Within harmonic transition-state theory on rev-vdW-DF2, Ru(tmm)(CO)* → Ru(CO)* + tmm* on the Ru(101̄1) surface (tmm: trimethylenemethane) (remark: this method missed its lab check on barriers; no saddle was found on the path) is found to have a log10 of the forward rate constant in s⁻¹ (200 °C) of 7.0, a log10 of the forward rate constant in s⁻¹ (300 °C) of 8.2, a log10 of the forward rate constant in s⁻¹ (400 °C) of 9.1 and a log10 of the backward rate constant in s⁻¹ (300 °C, per site at unit coverages) of 7.0. the reaction BH2N(C(CH3)(NCH(CH3)2))(CH(CH3)2)* → BHN(C(CH3)(NCH(CH3)2))(CH(CH3)2)* + H* on Co(0001) was studied in harmonic transition-state theory on RPBE//rev-vdW-DF2 (remark: the reactant is unbound in this method, so this means little), where its log10 of the forward rate constant in s⁻¹ (200 °C) equals 4.1, its log10 of the forward rate constant in s⁻¹ (300 °C) equals 5.5 and its log10 of the forward rate constant in s⁻¹ (400 °C) equals 6.6.